{"formula": "Mn1 Rb2 S6", "sg": "R-3", "xc": "DFT-r2SCAN", "density [g/cm³]": 3.35, "energy above competing phases [meV/atom]": 51, "cohesive energy [eV/atom]": 3.27}
{"formula": "As1 Ba1 Li1", "sg": "P-6m2", "xc": "DFT-r2SCAN", "density [g/cm³]": 4.46, "energy above competing phases [meV/atom]": 44, "cohesive energy [eV/atom]": 3.30}
{"formula": "C1 Ni1 Se1 Ta2", "sg": "R-3m", "xc": "r2SCAN+rVV10", "density [g/cm³]": 11.35, "energy above competing phases [meV/atom]": 192, "cohesive energy [eV/atom]": 6.93, "states at Fermi level [per eV per atom]": 0.31}
{"formula": "cadmium(II) sulfate (CdSO4)", "sg": "Cmcm", "experiment": "CdSO4 (rhombic, Pmn21): density = 4.69 g/cm³", "xc": "DFT-r2SCAN", "density [g/cm³]": 4.73, "energy above competing phases [meV/atom]": 6, "cohesive energy [eV/atom]": 4.09}
{"formula": "tantalum digermanide (TaGe2)", "sg": "I4/mmm", "experiment": "TaGe2 (CrSi2 type, P6222): density = 11.392 g/cm³ (X-ray density)", "xc": "DFT-r2SCAN", "density [g/cm³]": 11.22, "cohesive energy [eV/atom]": 5.38, "states at Fermi level [per eV per atom]": 0.252}
{"formula": "As1 Ca1 Li1", "sg": "Pnma", "xc": "r2SCAN+rVV10", "density [g/cm³]": 3.34, "energy above competing phases [meV/atom]": -85, "cohesive energy [eV/atom]": 3.54}
{"formula": "In1 Pt2 Y1", "sg": "P6_3/mmc", "xc": "DFT-r2SCAN", "density [g/cm³]": 12.22, "energy above competing phases [meV/atom]": -26, "cohesive energy [eV/atom]": 5.54, "states at Fermi level [per eV per atom]": 0.56}
{"formula": "Pd9 Te8", "sg": "Fm-3m", "xc": "DFT-PBE", "density [g/cm³]": 7.75, "energy above competing phases [meV/atom]": 69, "cohesive energy [eV/atom]": 3.38, "states at Fermi level [per eV per atom]": 0.91}
{"formula": "BTON (BaTaO2N)", "sg": "Pmc2_1", "xc": "DFT-PBE", "density [g/cm³]": 8.35, "energy above competing phases [meV/atom]": -40, "cohesive energy [eV/atom]": 6.68}
{"formula": "Bi1 Ir1 La1 O6", "sg": "P-1", "xc": "DFT-r2SCAN", "density [g/cm³]": 8.16, "cohesive energy [eV/atom]": 5.13}
{"formula": "HgTiO3", "sg": "R-3c", "xc": "DFT-PBE", "density [g/cm³]": 8.38, "cohesive energy [eV/atom]": 4.80}
{"formula": "beta-V2N", "sg": "P-31m", "experiment": "density = 5.99 g/cm³", "xc": "DFT-PBE", "density [g/cm³]": 6.12, "cohesive energy [eV/atom]": 6.32, "states at Fermi level [per eV per atom]": 0.56}
{"formula": "Be1 F6 K1 Mn1", "sg": "C2/c", "xc": "DFT-r2SCAN", "density [g/cm³]": 2.92, "cohesive energy [eV/atom]": 4.58}
{"formula": "B4 Ca1 Fe4", "sg": "P4_2/n", "xc": "DFT-PBE", "density [g/cm³]": 5.45, "energy above competing phases [meV/atom]": -35, "cohesive energy [eV/atom]": 5.54, "states at Fermi level [per eV per atom]": 0.25}
{"formula": "Cu2 O5 Rb1 Ta1", "sg": "P4/mmm", "xc": "r2SCAN+rVV10", "density [g/cm³]": 6.29, "energy above competing phases [meV/atom]": 209, "cohesive energy [eV/atom]": 5.27}
{"formula": "BaF", "sg": "Fm-3m", "xc": "DFT-PBE", "density [g/cm³]": 5.46, "cohesive energy [eV/atom]": 4.03, "states at Fermi level [per eV per atom]": 0.64}
{"formula": "ReMnRu", "sg": "Amm2", "xc": "DFT-r2SCAN", "density [g/cm³]": 13.73, "cohesive energy [eV/atom]": 5.68, "states at Fermi level [per eV per atom]": 0.711}
{"formula": "Br4 F2 K2 V1", "sg": "I4/mmm", "xc": "r2SCAN+U+rVV10", "density [g/cm³]": 3.48, "energy above competing phases [meV/atom]": 20}
{"formula": "O4 Ru1 Ti1", "sg": "I4_1md", "xc": "r2SCAN+rVV10", "density [g/cm³]": 5.63, "cohesive energy [eV/atom]": 6.10, "states at Fermi level [per eV per atom]": 0.09}
{"formula": "Si3O5(OH)2", "sg": "C2/c", "experiment": "Si3O5(OH)2 (silhydrite): density = 2.116 g/cm³ (calculated from unit cell, X-ray)", "xc": "r2SCAN+rVV10", "density [g/cm³]": 2.38, "energy above competing phases [meV/atom]": 23, "cohesive energy [eV/atom]": 5.79}
{"formula": "RbSrLaI6", "sg": "P312", "xc": "r2SCAN+rVV10", "density [g/cm³]": 3.98, "energy above competing phases [meV/atom]": 61, "cohesive energy [eV/atom]": 3.52}
{"formula": "Mg3 Sb4 Sr3", "sg": "I-43d", "xc": "DFT-r2SCAN", "density [g/cm³]": 4.48, "energy above competing phases [meV/atom]": 272, "cohesive energy [eV/atom]": 2.83}
{"formula": "Al1 Bi3 O6", "sg": "R-3", "xc": "r2SCAN+D4", "density [g/cm³]": 9.03}
{"formula": "Cd2 Fe2 Mn5 S10", "sg": "P-1", "xc": "r2SCAN+rVV10", "density [g/cm³]": 4.56, "energy above competing phases [meV/atom]": 115, "cohesive energy [eV/atom]": 3.97}